Calculated properties

At the PBEsol on r2SCAN geometries level, Al solute in MoP (P$\bar{6}$m2, hexagonal) (chemical potentials bounded by the elemental phases or spontaneous vacancy formation, competing compounds not considered) (remark: the same calculation in r2SCAN missed its lab check; this route is in doubt) shows an equilibrium E$_{a}$ for Mo-vacancy-assisted diffusion from the ground-state site, Mo-rich of 8.28 eV and an equilibrium E$_{a}$ for Mo-vacancy-assisted diffusion from the ground-state site, P-rich of 4.70 eV.

At the PBEsol on r2SCAN geometries level, dissolved Ru in MoN (Pnma) (rich limits set by the pure elements or spontaneous vacancies, ignoring other compounds) (remark: the same calculation in r2SCAN missed its lab check; the perfect host can distort, which makes this less sure; this route is in doubt) shows an equilibrium E$_{a}$ for Mo-vacancy-assisted diffusion from the ground-state site, Mo-rich of 3.95 eV and an equilibrium E$_{a}$ for Mo-vacancy-assisted diffusion from the ground-state site, N-rich of 2.88 eV.

At the r²SCAN level, Ru solute in MoSi$_{2}$ (I4/mmm, tetragonal) (chemical potentials bounded by the elemental phases or spontaneous vacancy formation, competing compounds not considered) (remark: this method missed its lab check; may not be converged with the cell's size; this route is in doubt) shows an equilibrium E$_{a}$ for Mo-vacancy-assisted diffusion from the ground-state site, Mo-rich of 10.09 eV and an equilibrium E$_{a}$ for Mo-vacancy-assisted diffusion from the ground-state site, Si-rich of 8.68 eV.